a mean-field microkinetic model on optB88-vdW//rev-vdW-DF2 (worse than guessing on published processes) predicts that thermal ALD of ZrSi2 on Si-terminated ZrSi2(021) (axes c < a < b) from Zr(CH3)2Cp2, then Si3H8 (doses: 10 Pa for 2 s then 100 Pa for 10 s, with 5 s purges) (remark: this model missed its lab check; the model has no sink for the precursor's carbon, so any that stays limits growth; no growth of ZrSi2, with solid SiC favoured; that may be false, as this functional puts deposition too far uphill) has a net growth per cycle of silicon at a deposition temperature of 400 °C of 0.010 atoms/nm² and a net growth per cycle of zirconium at a deposition temperature of 400 °C of 0.0052 atoms/nm².

a mean-field microkinetic model on optB88-vdW//rev-vdW-DF2 (worse than guessing on published processes) predicts that plasma-free, thermal ALD of TiSi$_{2}$ on the Si-terminated (111) face of its C54 polymorph, dosing TiF$_{4}$ before SiH$_{3}$N(CH$_{3}$)$_{2}$ (doses: 10 Pa for 2 s then 100 Pa for 10 s, with 5 s purges) (remark: this model missed its lab check; some by-products' volatility is assumed; saturation is unsure, as dense layers rebuild the surface; no growth of TiSi2, with solid SiC favoured; that may be false, as this functional puts deposition too far uphill) has a net growth per cycle of silicon at a deposition temperature of 300 °C of 0.015 atoms/nm² and a net growth per cycle of titanium at a deposition temperature of 300 °C of 0.0075 atoms/nm².

a mean-field microkinetic model on RPBE//rev-vdW-DF2 (worse than guessing on published processes) predicts that the thermal ALD cycle MoF$_{5}$ → purge → Si$_{2}$Cl$_{6}$ → purge → H$_{2}$ → purge for Mo$_{3}$Si on the Si-terminated (110) surface of Mo$_{3}$Si (doses: 10 Pa for 2 s then 100 Pa for 10 s then 100 Pa for 10 s, with 5 s purges) (remark: this model missed its lab check; saturation is unsure, as dense layers rebuild the surface; etching; that may be false, as this functional puts deposition too far uphill; etching may be this functional's error) has a net growth per cycle of silicon at a deposition temperature of 400 °C of -1.0 atoms/nm².